Compound & Symmetry & Functional & Result \\
\hline
YAu5Al2 & Immm & r2SCAN & energy of formation -0.5 eV per atom \\
V$_2$Ni$_8$Pd & P$\bar{1}$ & r2SCAN & resistivity times mean free path along worst axis 21.1 ×10⁻¹⁶ Ω m² \\